learned potential, on a structure that it relaxed and DFT didn't gives the (001) facet of LaIrInGe2 in No. 129 a MLIP adsorption energy E_ads of C at the MLIP-relaxed geometry of 2.18 eV, an adsorption energy E_ads of CH3 (structure optimized and energy computed with a machine-learning interatomic potential) of 0.34 eV and a MLP-predicted Ead of C minus that of CH3 on the MLP-relaxed structure of 1.83 eV. r2SCAN+D4 gives Mo3O2S6 in No. 150 an atomic volume of 18 Å^3/atom.